| Compound | System | Functional | Remark | Result |
|---|---|---|---|---|
| amorphous SiO2 with 4.1 OH per nm² | C atom (in a molecule with no bond to the surface; bonded to 2 H and 2 C; one of 2 alike) of intact adsorbed BuPO3H2, coverage 0.69 per nm² | PBEsol ΔSCF on r2SCAN+rVV10 geometries | its lab check passed, but had no case like this; one small patch, and a learned potential made the glass; the surface is metastable, as it has a lower form | C 1s XPS peak position on a binding-energy scale zeroed at the adsorbate-free surface's vacuum level and calibrated with one measured line 289.99 eV |
| O-precovered Ru(0001) (0.25 ML, hcp sites, 2×2) | C atom (in C6H6Mo; bonded to H, 2 C and Mo; one of 6 alike) of reacted Mo(C6H6)2 (split into C6H6Mo (on O and Ru) and C6H6 (with no bond to the surface)), coverage 0.99 per nm² | PBEsol ΔSCF on r2SCAN+rVV10 geometries | its lab check passed, but had no case like this; other products may be lower | C 1s core-level binding energy relative to E$_F$ (calibrated against one experimental peak) 284.61 eV |
| pristine α-Al$_2$O$_3$(0001) | C atom (in C2H5Al; bonded to 3 H and C) of reacted AlEt3 (split into C2H5Al (on O) and 2 × C2H5 (on Al)), coverage 0.73 per nm² | PBEsol ΔSCF on r2SCAN+rVV10 geometries | its lab check passed, but had no case like this; other products may be lower | C 1s XPS peak position on a binding-energy scale zeroed at the adsorbate-free surface's vacuum level and calibrated with one measured line 288.95 eV |
| bare Mo(110) surface | C atom (in CH3; bonded to 3 H, and to 3 Mo of the surface) of the adsorbed product of the step SiMe3* → SiMe2* + Me* (earlier: SiMe3(NMe2) dissociates at its bond to NMe2), coverage 0.89 per nm² | RPBE ΔSCF on r2SCAN+rVV10 geometries | its lab check passed, but had no case like this; the product may have lower forms | C 1s core-level binding energy relative to E$_F$ (calibrated against one experimental peak) 284.32 eV |
| bare Si(100) slab with p(2×2) dimer buckling | C atom (in CH3; bonded to 3 H, and to Si of the surface) of reacted AlMe2(OiPr) (split into C4H10AlO (on Si) and CH3 (on Si)), coverage 0.85 per nm² | PBEsol ΔSCF on r2SCAN+rVV10 geometries | its lab check passed, but had no case like this; other products may be lower | C 1s XPS peak position on a binding-energy scale zeroed at the adsorbate-free surface's vacuum level and calibrated with one measured line 289.02 eV |
| monoclinic HfO$_2$($\bar{1}$11) hydroxylated to 2.3 bridged and 2.3 terminal OH groups/nm² | C atom (in C12H15HfO; bonded to 3 C and Hf; one of 2 alike) of the adsorbed product of the step O-Hf(MeCp)2(OMe)* + H2O → O-Hf(MeCp)2(OH)* + MeOH (earlier: Hf(MeCp)2Me(OMe) binds at O-H and loses Me as CH4), coverage 0.76 per nm² | PBEsol ΔSCF on r2SCAN+rVV10 geometries | its lab check passed, but had no case like this; the product may have lower forms | C 1s XPS peak position on a binding-energy scale zeroed at the adsorbate-free surface's vacuum level and calibrated with one measured line 289.95 eV |